Crystal, Symmetry, System, Theory, Remark, Result
wurtzite-type AlN with ytterbium substituted on 16.7% of the cation sites, -, "stress-free, one quasi-random Al40Yb8N48 cell", DFT-HSE06, -, "ε_11^S (static, ⊥ c) 8.60; ε_∥(0) for E ∥ c at fixed strain 10.85"
reaction Ru(cymene)(chd)(g) + 2 CH3CH2OH(g) → Ru(s) + C6H6(g) + 2 CH3CHO(g) + 5 C2H4(g), -, "chd: 1,3-cyclohexadiene, cymene: p-cymene", ωB97M-V with measured sublimation enthalpies, this method missed its lab check, enthalpy of reaction at 298 K 3.27 eV
Mo(CH3)F5* → MoF5* + CH3* on Mo(321), -, -, RPBE//rev-vdW-DF2, this method puts whole depositions too far uphill, reaction energy for separately adsorbed reactants and products -1.83 eV
an O vacancy near the interface of amorphous La2O3 on amorphous SiO2, -, "0.3 Å into the amorphous SiO2 from interface 1, total charge +1, reaction: H in the O vacancy → the vacancy + H on a nearby anion", r2SCAN + transition-state theory with a kT/h prefactor, one path at one site in one model; not checked against measurements, base-10 logarithm of the zero-point-corrected forward rate in s⁻¹ at 125 °C -10.0; base-10 logarithm of the zero-point-corrected forward rate in s⁻¹ at 400 °C -0.4
LiCaPb, P-6m2, r2SCAN structure, LAK, -, "(ρ₀λ)_a, constant mean free path 32.6 ×10⁻¹⁶ Ω m²; resistivity–mean free path product for transport along c, constant-λ approximation 42.1 ×10⁻¹⁶ Ω m²; resistivity-mean free path product ρλ in the constant-λ approximation (from the orientationally averaged conductivity) 35.2 ×10⁻¹⁶ Ω m²"
"Al-terminated L12 Al3Zr(100) with a flat, clean surface", -, primitive surface cell, PBEsol + Boltzmann transport, the same calculation in r2SCAN missed its lab check on pure metals, "diffusivity of surface scattering, 1 - p (0 if perfectly specular) 0.191; slope of film resistivity versus inverse thickness per surface, thick-film limit 3.45 μΩ cm nm; drift-momentum loss fraction 1 − p on electron scattering, as calculated before relaxation (specular = 0) 0.195; Δρ·d per surface, thick-film limit, p = 0 18.07 μΩ cm nm"
4H-SiC, P63mc, "Er on C's site, on the 2a site with 4 Si neighbours at a mean 1.89 Å", r2SCAN with HSE06 band edges, the host's gap may be too narrow; this method missed its lab check; 4f levels left out, (+/2+) thermodynamic transition level above the valence band edge 2.09 eV; (+/2+) thermodynamic transition level below the conduction band edge 1.05 eV; (−/+) thermodynamic transition level above the valence band edge 2.61 eV; (−/+) thermodynamic transition level below the conduction band edge 0.53 eV
SiGe, F-43m, "Ge recoil, bonded to 4 Si, 144-atom cell at 0 K, kicked about 3° off [110], 33° from pointing at a bonded neighbour, on a line that passes 0.2 Å from the Ge atom 3.9 Å ahead, one trajectory after a recoil of 27.1 eV", HSE06 on r2SCAN geometries, not checked against measurements, trajectory's peak potential energy above that of the defect-free crystal 21.83 eV